a free-standing (100) film of 6 cation layers cut from antipolar orthorhombic (Pbca) HfO2, indexed on a 10.0 × 5.2 × 5.0 Å cell, with 4 H2O taken up on each face per 26 Å² cell by HSE06 on r2SCAN+rVV10 geometries (remark: not checked against measurements; some molecules are loosely bound and turn easily; sensitive to the arrangement of H; the k-mesh can miss a band edge) → E_vac − E_CBM(bulk) averaged over both faces 2.70 eV
vacuum-separated ZrO₂ (1̄11) slab containing 8 cation layers and constructed from the monoclinic structure (space group P21/c), H₂O coverage of 4 per 44 Å² on each side by one-shot HSE06 on r2SCAN+rVV10 orbitals and geometries (remark: not checked against measurements; some molecules are loosely bound and turn easily; sensitive to the arrangement of H; the k-mesh can miss a band edge) → χ (from bulk CBM, face with higher E_vac) 1.05 eV, Eea relative to the bulk conduction-band edge (face with the lower vacuum energy) 1.00 eV
a free-standing (100) film of 6 cation layers cut from monoclinic (P21/c) Hf0.5Zr0.5O2, Hf and Zr in alternate planes, with 2 NH3 taken up on each face per 27 Å² cell by one-shot HSE06 on r2SCAN+rVV10 orbitals and geometries (remark: not checked against measurements; sensitive to the arrangement of H; the k-mesh can miss a band edge) → E_vac − E_CBM(bulk) averaged over both faces -0.26 eV